Computed values

r²SCAN gives InAlSe3 in Cmc2_1 a Kurtz–Perry effective second-harmonic generation coefficient d_KP of 11.5 pm/V, a d_max for E(2ω) ∥ E(ω) of 16.4 pm/V and a nonlinear optical Miller delta δ_M of 0.061 pm/V.
r²SCAN gives Cu6TaNbS8 in P-4m2 a Kurtz–Perry effective second-harmonic generation coefficient d_KP of 6.02 pm/V, a d_max for E(2ω) ∥ E(ω) of 8.23 pm/V and a nonlinear optical Miller delta δ_M of 0.049 pm/V.
r²SCAN predicts that InGaSiF6 in P3m1 has a Kurtz–Perry effective second-harmonic generation coefficient d_KP of 1.02 pm/V, a d_max for E(2ω) ∥ E(ω) of 2.17 pm/V and a nonlinear optical Miller delta δ_M of 0.159 pm/V.
r²SCAN gives Cd3BeO4 in Pmn21 a Kurtz–Perry effective second-harmonic generation coefficient d_KP of 16.4 pm/V, a d_max for E(2ω) ∥ E(ω) of 24.9 pm/V and a nonlinear optical Miller delta δ_M of 0.268 pm/V.
r²SCAN predicts that AgAlO2 in Pna2_1 has a Kurtz–Perry effective second-harmonic generation coefficient d_KP of 5.46 pm/V, a d_max for E(2ω) ∥ E(ω) of 13.1 pm/V and a nonlinear optical Miller delta δ_M of 0.235 pm/V.
r²SCAN predicts that Ga3VO7 in R3m has a Kurtz–Perry effective second-harmonic generation coefficient d_KP of 4.24 pm/V, a d_max for E(2ω) ∥ E(ω) of 9.68 pm/V and a nonlinear optical Miller delta δ_M of 0.177 pm/V.
r²SCAN predicts that In3AsTeSe2 in Cm has a Kurtz–Perry effective second-harmonic generation coefficient d_KP of 64.4 pm/V, a d_max for E(2ω) ∥ E(ω) of 103 pm/V and a nonlinear optical Miller delta δ_M of 0.159 pm/V.
r²SCAN predicts that ordered Hg0.5Zn0.5S in P-4m2 has a Kurtz–Perry effective second-harmonic generation coefficient d_KP of 32.6 pm/V, a d_max for E(2ω) ∥ E(ω) of 44.5 pm/V and a nonlinear optical Miller delta δ_M of 0.144 pm/V.
r²SCAN gives K3Cu(CN)4 in R3c a Kurtz–Perry effective second-harmonic generation coefficient d_KP of 1.20 pm/V, a d_max for E(2ω) ∥ E(ω) of 1.45 pm/V and a nonlinear optical Miller delta δ_M of 0.364 pm/V.
r²SCAN predicts that CsBeF3 in Pnma has a Kurtz–Perry effective second-harmonic generation coefficient d_KP of 0.00 pm/V and a d_max for E(2ω) ∥ E(ω) of 0.00 pm/V.
r²SCAN gives langasite-type La3Zn3SbSi2O14 a Kurtz–Perry effective second-harmonic generation coefficient d_KP of 1.51 pm/V, a d_max for E(2ω) ∥ E(ω) of 2.18 pm/V and a nonlinear optical Miller delta δ_M of 0.087 pm/V.
r²SCAN gives BaAg2SiSe2S2 in C2 a Kurtz–Perry effective second-harmonic generation coefficient d_KP of 6.05 pm/V, a d_max for E(2ω) ∥ E(ω) of 9.90 pm/V and a nonlinear optical Miller delta δ_M of 0.044 pm/V.
r²SCAN gives MgGaAlTe4 in I-4 a Kurtz–Perry effective second-harmonic generation coefficient d_KP of 43.9 pm/V, a d_max for E(2ω) ∥ E(ω) of 59.9 pm/V and a nonlinear optical Miller delta δ_M of 0.195 pm/V.
r²SCAN predicts that Mg2InTaN4 in I-42m has a Kurtz–Perry effective second-harmonic generation coefficient d_KP of 7.24 pm/V, a d_max for E(2ω) ∥ E(ω) of 9.90 pm/V and a nonlinear optical Miller delta δ_M of 0.092 pm/V.
r²SCAN predicts that CaGe4O9 in C2 has a Kurtz–Perry effective second-harmonic generation coefficient d_KP of 0.41 pm/V, a d_max for E(2ω) ∥ E(ω) of 0.64 pm/V and a nonlinear optical Miller delta δ_M of 0.034 pm/V.
r²SCAN predicts that Sr3CaHf4O12 in Pm has a Kurtz–Perry effective second-harmonic generation coefficient d_KP of 0.27 pm/V, a d_max for E(2ω) ∥ E(ω) of 0.50 pm/V and a nonlinear optical Miller delta δ_M of 0.009 pm/V.